First-principles data

Formula	Space group	System	Method	Remark	Result
Cu	Fm-3m	free-standing 1.14 nm thick (110) film, 9 atomic layers, with 5.5 H atoms/nm² adsorbed in an ordered layer on the top face, 300 K, current along [001]	r²SCAN	not checked against measurements	ballistic conductance per width (Fermi level shifted by -0.2 eV) 9.95 G₀/nm; ballistic conductance per width (Fermi level shifted by -0.1 eV) 11.1 G₀/nm; ballistic conductance per width (Fermi level shifted by +0.1 eV) 11.0 G₀/nm; ballistic conductance per width (Fermi level shifted by +0.2 eV) 11.5 G₀/nm
CH2NH on η2-CuAl(001) with mixed Al/Cu termination (cell axes ordered b < c < a)	-	-	rev-vdW-DF2	-	zero-point energy change on adsorption 0.07 eV; net Bader charge on the adsorbate -1.53 e; work function change on adsorption (one adsorbate per 1.23 nm²) -0.17 eV; highest harmonic wavenumber of the adsorbate 3295 cm-1
amorphous ternary oxide containing indium and gallium in a mole ratio of 2 to 1	-	O atom (bonded to 2 In and 1 Ga; 3.93 Å from the defect) at interstitial H (charge +1; as a hydroxyl; nearest metals In at 2.5 Å, In at 2.6 Å, In at 2.8 Å, Ga at 2.9 Å and In at 3.0 Å)	LAK on r²SCAN geometries	such values missed their lab check; a learned potential made the glass; includes a lasting rearrangement of the glass	quadrupole coupling C_Q of ¹⁷O 4.19 MHz
MoO2F2(ads) → MoOF2(ads) + O(ads) on Mo(110) at a NH precoverage of 10.7 nm⁻²	-	1.12 nm² cell	harmonic transition-state theory on RPBE//rev-vdW-DF2	the barrier may be too high, as the path starts above the reactants' lowest state; the saddle has no imaginary mode on a rigid slab; the layer rearranges into a higher form than its reference, and a lower one may exist; the saddle is mainly another motion than the bond's breaking; may be too fast, as any rise to the separated fragments isn't counted	log10 of the reaction probability per collision from the gas (300 °C, if the layer doesn't block it) -5.1
free-standing single layer of 1T-PtS2 with one adsorbed indium atom	-	-	dielectric-dependent range-separated hybrid r²SCAN	such values missed their lab check	transition level above valence band (+1/0) 2.06 eV; transition level below conduction band (+1/0) 1.10 eV; transition level relative to the vacuum level (+1/0) -5.20 eV
Rh(cod)Cp adsorbed on Rh(211) precovered with 1.1 (Cp) per nm²	-	1.78 nm² cell, cod: 1,5-cyclooctadiene	rev-vdW-DF2	-	net Bader charge on the adsorbate -0.32 e; work function change on adsorption -0.50 eV; highest harmonic wavenumber of the adsorbate 3040 cm-1
argutite (GeO2)	-	silicon-for-germanium substitution complexed with an oxygen vacancy defect, charge +1, spin 1/2, about C2v symmetry, nucleus: O with 1 Si at 1.76 Å and 2 Ge at 1.91 to 1.98 Å, 3.37 Å from the atom with the most spin, mean of 4 alike	PBEsol on HSE06 geometries	this charge is never the stable one	isotropic ¹⁷O hyperfine coupling a -7.59 MHz; axial ¹⁷O hyperfine coupling b (A∥ = a + 2b) -1.23 MHz; quadrupole coupling eQVzz/h of ¹⁷O 6.31 MHz; net spin on the atom (in its Voronoi cell) 0.013 electrons
interfacial V in the Ru(0001)/β-Si3N4(0001) coincidence-lattice supercell	-	one solute atom per 1.58 nm², matched at 25:3 surface cells, rotated by 30°, Si3N4 strained by 2.6% and 2.6%	RPBE	not checked against measurements; an idealized interface, with no sites tried inside the Si3N4	segregation energy from a substitutional site in bulk Ru (negative if bound) (most stable site) -0.58 eV
gas-phase ligand exchange between MoHCl4 and BH3 to form MoH2Cl3 and BH2Cl	-	-	ωB97X-D3(BJ)	-	Mo-H distance (new bond in the first product) 1.64 Å; Mo-H Mayer bond order (new bond in the first product) 0.83; Hirshfeld charge on the Mo in the first product 0.56 e
Nd-doped anatase TiO2 with 2 Nd substituting for Ti and 1 oxygen vacancy per 16 formula units	-	lowest arrangement found, stress-free, space group Pm, the ideal anatase cell's axes a ≤ b, single domain at 0 K and fixed strain	DFT-LDA	the same calculation in r2SCAN+rVV10 missed its lab check; the anatase cell is partly reconstructed; a very soft mode makes the permittivity uncertain along one axis; functionals give different space groups; the cell is polar, so this may be a frozen ferroelectric's response	mean static permittivity 55.4; static permittivity along a 107; static permittivity along b 36.5; static permittivity along c 23.0
the reaction CH3CH2CH2* → CH3CH2CH* + H* on Si-terminated ZrSi2(021) (axes c < a < b)	-	-	optB88-vdW//rev-vdW-DF2	the same calculation in rev-vdW-DF2 missed its lab check	activation barrier from the adsorbed reactant 1.05 eV
ordered Hf0.5Zr0.5O2	Pc, no. 7	carbon-for-oxygen substitution complexed with an yttrium-for-zirconium substitution, polar orthorhombic phase, Hf and Zr in alternate (001) planes, charge -1, on the O site with 2 Hf at 2.13 to 2.25 Å and 2 Zr at 2.13 to 2.26 Å, atom: O with 1 Hf at 2.05 Å, 1 Zr at 2.08 Å and 1 Y at 2.21 Å, 2.2 Å from the defect	r²SCAN ΔSCF	such values missed their lab check	core-level O 1s binding-energy shift (relative to the same site in the perfect crystal) -0.52 eV; core-level O 1s binding-energy shift (relative to the mean over O's sites in the perfect crystal) -0.74 eV; initial-state part of the O 1s shift (relative to the same site in the perfect crystal) -0.57 eV; final-state (screening) part of the O 1s shift (relative to the same site in the perfect crystal) 0.05 eV